## A-type La2O3, O monovacancy adjacent to Y substituting for La, ground-state structure at each charge state q
r²SCAN results
remark: not checked against measurements
lowest principal value of the defect elastic dipole, q = +2, Fermi energy at the valence-band maximum (expansion positive): -7.2 eV
intermediate principal value of the elastic dipole tensor (positive = expansive) for charge state +2, Fermi level at the VBM: -7.2 eV
highest principal component of the elastic dipole tensor, P_max (charge state +2, Fermi level at the valence band maximum, positive for expansion of the host): 1.2 eV

## Y diffusion along the (10-11)[1-210] symmetric tilt grain boundary in hcp Ru
r²SCAN results
remark: this method missed its lab check
Ea along [1-210], with any defect formation energy included: 3.48 eV
Ea along [10-1-2], with any defect formation energy included: 4.21 eV
change in diffusion activation energy from bulk to boundary (direction of lowest activation energy): -0.84 eV
Ea,gb(min) − Ea,bulk + ΔE_seg: -1.61 eV

## amorphous In-Zn oxide (In:Zn = 2:1), O atom (bonded to 3 In and 1 Zn; 3.56 Å from the defect) at interstitial H (charge -1; as a hydroxyl; nearest metals Zn at 2.5 Å, Zn at 2.6 Å, In at 2.7 Å, In at 2.8 Å and In at 2.9 Å)
LAK on r2SCAN geometries results
remark: such values missed their lab check; a learned potential made the glass; metals trap two of the electrons, and in HSE06 such forms are almost never as stable as charge +1; includes a lasting rearrangement of the glass; the sign means little, as η is near 1
oxygen-17 quadrupolar coupling C_Q: -0.80 MHz

## substitutional W on an In site near the amorphous HfO2/amorphous In3GaZn2O8 interface, at a depth of 0.7 Å in amorphous In3GaZn2O8 from interface 2, 6-fold coordinated by O
TASK results
remark: one site in one model; one charge is only metastable; the glass itself may hold the carrier; includes a wider rearrangement of the stack; not converged with the cell's size
+3/+1 trap level above the valence band edge of amorphous In3GaZn2O8: 2.52 eV

## non-crystalline Ga-Zn oxide of metal composition Ga:Zn = 1:2, O atom (bonded to 2 Ga and 2 Zn; 3.17 Å from the defect) at an O vacancy holding two H (charge 0; as two H on metals; the missing O was bonded to 2 Ga and 1 Zn; nearest metals Zn at 1.7 Å, Ga at 2.3 Å, Ga at 2.3 Å, Zn at 3.4 Å and Ga at 3.4 Å)
HSE06 on r2SCAN geometries results
remark: such values missed their lab check; a learned potential made the glass
oxygen-17 quadrupolar coupling C_Q: 2.12 MHz

## (101) surface of α-cristobalite SiO2 with a single-silanol density of 4.9 nm⁻², C atom (in C2H6ClO3Si; bonded to 3 H and Si) of the adsorbed product of the step O-SiMe2Cl* + O3 → O-SiMeCl(OOOMe)* (earlier: SiMe2Cl2 binds at O-H and loses Cl as HCl), surface coverage 0.61 nm⁻²
r2SCAN ΔSCF on r2SCAN+rVV10 geometries results
remark: its lab check passed, but had no case like this; the product may have lower forms
BE(C 1s) relative to E_vac of the surface prior to adsorption (single-line experimental calibration): 290.10 eV

## non-crystalline In–Ga–Zn oxide with [In]:[Ga]:[Zn] = 2:3:1, O atom (bonded to 2 In and 1 Ga; 2.93 Å from the defect) at an O vacancy (charge +2; the missing O was bonded to 1 In and 2 Ga; nearest metals Ga at 1.9 Å, Ga at 2.3 Å, In at 2.5 Å, In at 3.0 Å and Ga at 3.2 Å)
r²SCAN results
remark: such values missed their lab check; a learned potential made the glass
oxygen-17 quadrupolar coupling C_Q: 6.12 MHz
asymmetry ηQ of the quadrupole coupling tensor: 0.52

## (01-12) GaF3 with one additional GaF3 unit, reaction Ga* + 3 F* + 2 SiI4(g) → GaFI2(g) + 2 SiFI3(g) at the added Ga atom (originally bonded to 6 F), surface unit cell of 2.01 nm²
HSE06-D3(BJ)//r2SCAN+rVV10 results
remark: r2SCAN+rVV10 missed its lab check on which materials etch
energy of the overall reaction per atom removed: 0.35 eV

## non-crystalline In-Ga oxide of metal composition In:Ga = 1:2, Ga atom (bonded to 5 O; 3.52 Å from the defect) at interstitial H (charge +1; as a hydroxyl; nearest metals Ga at 2.3 Å, In at 2.6 Å, In at 2.6 Å, Ga at 2.7 Å and Ga at 2.7 Å)
HSE06 on r2SCAN geometries results
remark: such values missed their lab check; a learned potential made the glass
gallium-71 quadrupolar coupling C_Q: 14.5 MHz

## m-ZrO2 (111) slab in vacuum (P21/c, 6 cation layers), bare, doped with 2 N for O and 1 O vacancy per 49 Å² cell, dopants in the middle layers
r2SCAN+rVV10 results
remark: not checked against measurements; the k-mesh can miss a band edge
average ionization potential of the two surfaces: 6.91 eV
E_vac − E_CBM averaged over both faces: 3.40 eV
calculated Eg (counting any surface states): 3.51 eV

## o-HfO2 in Pca21, Zr substituting for Hf adjacent to Si substituting for Hf, charge +1, spin 1/2, about C1 symmetry, nucleus: Zr with 7 O at 2.00 to 2.71 Å, part of the defect, 2.71 Å from the atom with the most spin
r2SCAN on HSE06 geometries results
remark: the isotropic part is numerically unsure by about 3 MHz; the electron may be partly the host's own; the isotropic part lacks core polarization; in a test radical the isotropic part was over 25% off the all-electron value
⁹¹Zr isotropic hyperfine coupling constant: 2.56 MHz

## ordered Hf0.5Zr0.5O2 in Pc, Al substituting for Hf adjacent to Al substituting for Hf, polar orthorhombic phase, Hf and Zr in alternate (001) planes, charge -1, spin 1/2, about C1 symmetry, nucleus: Hf with 7 O at 2.05 to 2.31 Å, 3.61 Å from the atom with the most spin
HSE06 results
remark: this charge is never the stable one; the isotropic part lacks core polarization
principal component of A(¹⁷⁷Hf) with the smallest absolute value: -5.99 MHz
intermediate-magnitude principal value of the ¹⁷⁷Hf hyperfine tensor: -7.44 MHz
¹⁷⁷Hf principal hyperfine coupling constant (largest in magnitude): -7.46 MHz

## Co in Fm-3m, free-standing 4 nm thick (111) film, 20-monolayer film, J ∥ [1-21], 300 K
r2SCAN on rescaled PBEsol geometries results
remark: not checked against measurements; a lower magnetic state may have been missed
ballistic conductance per unit width: 56.4 G₀/nm
ballistic conductance per unit area: 1.08 ×10¹⁵ S/m²
ballistic conductance per area normalized to the bulk value: 0.850
electrical conductivity normalized to the bulk value for the same constant relaxation time: 0.861
relative contribution of the majority spin channel to the total ballistic conductance: 49 %

## product complex of the gas-phase ligand exchange Cu(dmap)2 + AlCl3 → Cu(dmap)Cl + Al(dmap)Cl2, doublet; dmap: 1-dimethylamino-2-propoxide
ωB97X-D3(BJ) results
entropy minus the summed entropies of the isolated reactants, all at 1 bar and 298 K: -196.6 J/(mol K)
length of the additional O-Al bond between the two reactants: 1.86 angstrom
order of the additional oxygen-aluminum bond between the two reacting species from Mayer analysis: 0.61
Σq_Hirshfeld (atoms of reactant 1): 0.60 e
sum of atomic spin populations over the first reactant: 0.91

## fluorinated (0001) surface of α-Al2O3, with terminal and bridging F at 5.1 and 5.1 nm⁻² respectively, etch step *AlF2 + *O + HF(g) + H2O(g) → *AlF2-F + *O-H + H2O(g) (HF splitting its H-F bond over AlF2 and O, with H2O as the proton's relay), 1.37 nm² supercell
r2SCAN+rVV10 results
remark: other bonds change too; the product isn't quite the equation's
ZPE contribution to the overall reaction energy (reactants and products both separated): 0.12 eV

## Y_Hf substitutional defect in amorphous Hf41Si11N48, site average
r²SCAN results
remark: not checked against measurements; a learned potential made the glass; sites were chosen for an easy hop of the host's atom
vacancy binding energy, Eb, with a neighbouring Hf vacancy (positive if attractive): 0.25 eV
jump barrier into an adjacent hafnium vacancy: 1.33 eV
vacancy-hop activation energy relative to Hf self-diffusion (migration barrier difference minus binding energy): -0.73 eV

## interstitial hydrogen near the interface of a HfO2 layer on In-terminated InP(001), 6.2 Å into the InP from interface 2, the lower cation-terminated (001) face of InP against HfO2, bonded to 1 P at charge +1, bonded to 1 In at charge -1
HSE06 results
remark: one site in one model; its depth differs with its charge
net spin magnetic moment in charge state -1: 0.00 Bohr magnetons
distance from the H atom to its nearest bonded neighbor, In, in the -1 charge state: 2.121 angstrom
intrinsic atomic orbital charge, H atom, q = -1: -0.26 e

## non-crystalline In-Ga oxide of metal composition In:Ga = 2:1, In atom (bonded to 6 O at 2.12 to 2.40 Å), sample 8, generated by quenching, no defect introduced
LAK on r2SCAN geometries results
remark: such values missed their lab check, which had only other elements; a learned potential made the glass
¹¹⁵In quadrupolar coupling constant C_Q: 140 MHz

## amorphous In-Ga oxide (In:Ga = 3:1), O atom (bonded to 3 In; 3.34 Å from the defect) at interstitial H (charge -1; as a hydroxyl; nearest metals In at 2.4 Å, In at 2.6 Å, In at 2.8 Å, In at 2.8 Å and In at 3.5 Å)
HSE06 on r2SCAN geometries results
remark: such values missed their lab check; a learned potential made the glass; it may ionize in a larger cell; metals trap two of the electrons, and in HSE06 such forms are almost never as stable as charge +1; includes a lasting rearrangement of the glass
oxygen-17 quadrupolar coupling C_Q: 5.47 MHz

## O vacancy with 2 H atoms added near the interface between orthorhombic Hf0.5Zr0.5O2(100) and amorphous Al2O3, at a depth of 0.0 Å in amorphous Al2O3 from interface 1
r²SCAN results
remark: one site in one model; a metastable level in HSE06; the glass itself may hold the carrier; the same calculation in HSE06 missed its lab check
defect charge transition energy (+2/+1) above the valence band edge of orthorhombic Hf0.5Zr0.5O2: 4.05 eV
defect charge transition energy (-1/-2) above the valence band edge of orthorhombic Hf0.5Zr0.5O2: 4.43 eV

## bilayer of BiTeCl (Te-Bi-Cl from the bottom) in AbC AcB stacking, stacking listed bottom to top, anions in uppercase
HSE06 on r2SCAN+rVV10 geometries results
remark: not checked against measurements
E_VBM − E_vac (top-side vacuum, k at 0.28 of Γ→K): -7.378 eV
fraction of the VBM probability density in layer 1 from the bottom: 3 %
fraction of the VBM probability density in layer 2 from the bottom: 97 %
CBM energy at the Γ point referenced to the top-surface vacuum level: -5.922 eV
layer-projected weight of the conduction band minimum (CBM) on layer 1 from the bottom: 96 %
layer-projected weight of the conduction band minimum (CBM) on layer 2 from the bottom: 4 %

## GaP, Nb substituting for Ga, ground-state structure at each charge state q
r²SCAN results
remark: not checked against measurements
Ω_rel for q = +1 with EF at the valence-band maximum: 9.0 Å³
relaxation volume in charge state +1 with the Fermi level at the conduction band minimum: 5.9 Å³
biaxial strain coefficient of the defect formation energy ((001) plane, tensile positive), lowest value over all orientations, charge state +1, Fermi energy at the valence-band edge: -68 meV/%
maximum dE_f/dε over defect orientations for biaxial tensile strain in the (001) plane, q = +1, EF at the VBM: -34 meV/%
strain derivative of the defect formation energy for uniaxial stress along [110] (tensile strain positive), charge state +1, EF at the VBM, minimum over defect orientations: -33 meV/%
max ∂E_form/∂ε for [110] uniaxial stress, tension positive, maximum taken over orientations, charge state q = +1, εF = VBM: -17 meV/%

## bixbyite Y2O3, N substituting for O, total magnetic moment 1 μB for q = +2 and 0 μB for q = +1
HSE06 results
remark: one charge is never the lowest (negative U); the spin is unsure; such values missed their lab check
ΔE_rel at q = +2, initial geometry q = +1: 1.34 eV
S (q = +2, from the q = +1 geometry): 27
effective phonon energy at charge +2, +2/+1 configuration coordinate: 45 meV
ΔE_rel at q = +1, initial geometry q = +2: 1.29 eV
S (q = +1, from the q = +2 geometry): 29
effective phonon energy at charge +1, +2/+1 configuration coordinate: 39 meV

## breaking of the Al-N bond in a cluster model of AlN, Al(OH)2(H2O)-NH2, on reaction with OH⁻ in the aqueous phase, 3 more waters included explicitly, 1 mol dm⁻³ etchant, proceeds by hydrolysis
ωB97M-V/C-PCM//B3LYP-D4 results
remark: this method missed its lab check; the metal has fewer neighbors than in many solids, so may react far more easily than its film; the metal may hold too few waters; ωB97M-V's barriers on metals are below measured ones
ΔG‡(25 °C, largest rise from reactants or any earlier minimum): 0.0 kJ mol⁻¹
log10 of the per-bond transition state theory rate in s⁻¹ at 25 °C in 1 M etchant: 12.8